Computed values

PBEsol run on In3Al2N2As3 (space group R3m) finished: formation energy from the elements = -0.1 eV atom⁻¹
MS-PBEl run on rhombohedral LiMgBi (space group R-3m, no. 166) (remark: doubtful: it includes the strain energy of another functional's geometry) finished: formation energy from the elements = -0.4 eV atom⁻¹
optB86b-vdW run on hexagonal FrLuTe2 (space group P6_3/mmc, no. 194) finished: formation energy from the elements = -1.3 eV atom⁻¹
LDA run on tetragonal Ti2Sn (space group I4/mmm, no. 139) finished: formation energy from the elements = -0.4 eV atom⁻¹